{"formula": "a free-standing (011) film of 6 cation layers cut from polar orthorhombic (Pca21) HfO2", "case": "polar axis c, 1×2 cell, with 1 × (O²⁻ added on the positive face and O²⁻ taken off on the negative face) per 74 Å² cell", "xc": "one-shot HSE06 on r2SCAN+rVV10 orbitals and geometries", "remark": "not checked against measurements; the k-mesh can miss a band edge", "IP of the P+ surface [eV]": 6.02, "ionization potential (IP) of the negative polar face [eV]": 6.67, "χ (P⁺ surface) [eV]": 1.79, "E_vac − E_CBM at the negative polar face [eV]": 2.45, "computed band-gap energy (counting any surface states) [eV]": 4.22}
{"formula": "a free-standing (010) film of 6 cation layers cut from non-polar orthorhombic (Pbcn) ZrO2", "case": "indexed on a 5.0 × 5.6 × 5.2 Å cell, bare", "xc": "one-shot HSE06 on r2SCAN+rVV10 orbitals and geometries", "remark": "not checked against measurements; the Pbcn crystal isn't quite a minimum; the film left that phase as it relaxed, and what it became depends on the search; the k-mesh can miss a band edge", "E_vac − E_VBM averaged over both surfaces [eV]": 8.32, "χ (mean of both faces) [eV]": 3.23, "computed band-gap energy (counting any surface states) [eV]": 5.09}